Within r2SCAN, interstitial H in amorphous In-Ga oxide (In:Ga = 1:5) (charge +1, as a hydroxyl whose O is bonded to Ga at 2.10 Å, In at 2.13 Å, In at 2.33 Å, with the next O 1.73 Å from H) (remark: a learned potential made the glass; this method's wavenumbers just missed their lab check) is found to have an ω(O-H), harmonic stretch of 3384 1/cm, a bond length d(O-H) of 0.980 Å and a net Bader charge of H of 0.59 e.